First-principles data

Calculations on a C atom (in C2H5Zn; bonded to 3 H and C) of reacted ZnEt2 (split into C2H5Zn (on Al) and C2H5 (on Al)) on clean Al(111) (at a coverage of 0.91/nm²) with PBEsol ΔSCF on r2SCAN+rVV10 geometries (remark: not checked against measurements; other products may be lower; a charge-transfer final state, so the main line may lie higher) yield a C 1s CLS (reference: C bonded to 3 H and C in gas-phase Et2Zn, work function φ of the adsorbate-free surface added) of -1.72 eV. With DFT-r2SCAN, we obtain for silver grain boundary diffusion in fcc copper at the Σ9 (221)[1-10] symmetric tilt GB (remark: this method missed its lab check) an activation energy for migration of the Ag–vacancy pair on Cu sites along [11-4] of 1.07 eV, an Ag interstitial(cy) migration barrier along [1-10] of 0.52 eV and an Ag interstitial(cy) migration barrier along [11-4] of 0.87 eV. Calculations on an S atom (bonded to 3 Ir of the surface) of adsorbed atomic S on bare Ir(111) (coverage 0.98 per nm²) with RPBE ΔSCF on r2SCAN+rVV10 geometries (remark: not checked against measurements) yield an EB(S 2p3/2) + Φ(adsorbate-free surface) − EB(S 2p3/2 of S bonded to 2 H in gas-phase H₂S) of -2.76 eV. Calculations on interstitial Cu in monoclinic HfO2 [P21/c] (charge 0, spin 1/2, about C1 symmetry, nucleus: O with 1 Cu at 1.96 Å and 3 Hf at 2.11 to 2.16 Å, 1.96 Å from the atom with the most spin) with PBEsol on HSE06 geometries (remark: this charge is never the stable one) yield an isotropic ¹⁷O HFCC of -23.6 MHz, an axial component of the ¹⁷O hyperfine tensor, (A∥ − A_iso)/2 of -10.9 MHz, a ¹⁷O quadrupole coupling constant of -2.22 MHz and a spin density integrated over the atom's Voronoi cell of 0.069 electrons. Calculations on gaseous Al(NEt2)2 (name: bis(diethylamido)aluminium) with PBE0-D3(BJ)//ωB97X-D3(BJ) (remark: not checked against measurements) yield a vertical IE of 6.80 eV, an IP_ad of 5.48 eV, a vertical electron affinity of 0.53 eV, an EA_ad of 1.11 eV and a vertical detachment energy of the anion of 1.43 eV. With r2SCAN on r2SCAN+rVV10 geometries, we obtain for a Cl atom (in Cl3Hf; bonded to Hf; Cl-Hf 2.33 Å) of the adsorbed product of the step Si-H* + HfCl4 → Si-HfCl3* + HCl on 4H-SiC(0001) surface with each topmost Si atom capped by one H atom (at a coverage of 1.02/nm²) (remark: the product may have lower forms) a Bader atomic charge q(Cl) in the electronic ground state of -0.60 e, a final-state partial charge on Cl from Bader analysis, including the charge of the core hole of 0.08 e and a number of electrons gained by the adsorbate on core-hole formation from Bader analysis, which overestimates the charge transfer of 0.29. Calculations on interstitial H in amorphous Ga-Zn oxide (Ga:Zn = 1:1) (31 sampled sites that can trap electrons, Fermi level at the conduction band minimum) with HSE06 (relaxed in HSE06) (remark: a learned potential made the glass) yield a percentage of sites whose stable charge state is +1 of 94 % and a percentage of sites whose stable charge state is -1 of 6 %. With optB88-vdW//rev-vdW-DF2, we obtain for the reaction H2O* → OH* + H* on Mo(110) precovered with 6.2 Br per nm² (1.12 nm² cell) (remark: not checked against measurements) a reaction energy at infinite separation of the adsorbed species of -1.14 eV. Calculations on C-doped Rh(110) (one substitutional dopant, site 4.0 Å below the surface) (C displaced from the lattice site after relaxation) with r2SCAN+rVV10 on rescaled rev-vdW-DF2 geometries (remark: the same calculation in rev-vdW-DF2 missed its lab check on pure metals) yield a C-on-Rh formation energy E_form (chemical potentials: gas-phase CH₄ − 2 H₂ for C, elemental solid for Rh) of 3.57 eV and an energy of the impurity at this site relative to the same kind of site 5.2 Å deep (negative means more stable here) of 0.05 eV. Calculations on a single Ru adatom at a B step (with a triangular microfacet), with Sn in every third site of its edge, of Ru(0001) with DFT-PBEsol (remark: functionals disagree on its spin; the added element's arrangement is assumed) yield an energy change for attachment to the step from the lower terrace, relative to the terrace site of -0.591 eV. Calculations on a C atom (bonded to 3 H and N; one of 3 alike) of intact adsorbed NMe3 on bare α-Al2O3(0001) (coverage 0.73 per nm²) with HSE06 ΔSCF on r2SCAN+rVV10 geometries (remark: not checked against measurements) yield a core-level C 1s binding-energy shift (relative to C bonded to 3 H and N in gaseous NMe3) of 0.16 eV. Calculations on the abstraction reaction WO₂Cl₂ + CH₃ → WO₂Cl + CH₃Cl in the gas phase with transition-state theory with Eckart tunneling on ωB97M-V//ωB97X-D3(BJ) (remark: not checked against measurements; strong spin-orbit coupling is left out) yield a log10 k_HPL at 100 °C (k in cm³/molecule/s) of -22.2, a log10 k_HPL at 200 °C (k in cm³/molecule/s) of -20.2, a log10 k_HPL at 300 °C (k in cm³/molecule/s) of -18.8 and a log10 k_HPL at 400 °C (k in cm³/molecule/s) of -17.9. Calculations on the reaction O-[C3H9Si]* + RuCpEt(CO)2 → O-Ru(C5H5)(CO)2* + [C3H9Si]Et (RuCpEt(CO)2 = dicarbonyl(cyclopentadienyl)(ethyl)ruthenium) at a full inhibitor layer of (dimethylamino)trimethylsilane (bound by SiMe3(NMe2) + H* → SiC3H9* + C2H7N; 2.8 per nm²) on non-crystalline SiO₂ with 4.1 surface OH groups per square nanometer (1.45 nm² supercell, gas pressure 10 Pa) with transition-state theory on ωB97M-V//r2SCAN+rVV10 (remark: not checked against measurements; from a constrained structure, not a true saddle; one patch of a glass that a learned potential made; the final products' energy is unknown; the slab has a lower form; with estimated vibrations) yield a log10 of the net turnover frequency in s⁻¹ at 150 °C, neglecting competing reactions of -38.9, a log10 of the net turnover frequency in s⁻¹ at 250 °C, neglecting competing reactions of -31.7 and a log10 of the net turnover frequency in s⁻¹ at 350 °C, neglecting competing reactions of -26.8. Calculations on the gas-phase reaction InF3(C2H4) → InF3 + C2H4 with PBE0-D3(BJ) yield an interatomic distance from indium to the carbon atom of the leaving ligand in the reactant of 2.644 Å, a total Wiberg-Mayer bond order to the leaving ligand of 0.31, a total Bader charge of the departing ligand in the reactant complex of 0.16 e and an electronic dissociation energy to unrelaxed fragments of 89 kJ/mol. Calculations on Ge–Ge scission by F⁻ in aqueous media (germanium modeled as the GeHF₂–GeH₃ cluster) (1 M etchant, 3 more waters treated explicitly, associative channel) with LC-ωPBE-D3(BJ)/SMD//B3LYP-D4 (remark: this method missed its lab check) yield a free energy of the pre-reaction complex with respect to the isolated reactants at 25 °C of 42.3 kJ/mol, a relative free energy ΔG of the adduct IM1 at 25 °C (separated reactants taken as zero) of 14.2 kJ/mol, a ΔG(separated reactants → transition state 2) for forming the Ge–O bond at 25 °C of 73.6 kJ/mol, a free energy of intermediate 2 (an adduct) with respect to the isolated reactants at 25 °C of 68.6 kJ/mol, a Gibbs energy of the third transition state relative to the separated reactants (Ge-Ge breaks, 25 °C) of 147.8 kJ/mol and a G(Int3) − G(separated reactants) at 25 °C (Int3: bond cleaved, new group on the centre) of 132.5 kJ/mol. Calculations on a Zn atom (bonded to 4 O; 3.55 Å from the defect) at an O vacancy (charge +2; the missing O was bonded to 1 In and 2 Ga; nearest metals In at 2.3 Å, Ga at 2.5 Å, Zn at 2.9 Å, Ga at 3.1 Å and Ga at 3.5 Å) in low-density a-InGaZnO₄ model with ρ = 5.53 g·cm⁻³ with LAK on r2SCAN geometries (remark: such values missed their lab check; a learned potential made the glass) yield a ⁶⁷Zn quadrupolar coupling constant C_Q of -12.2 MHz.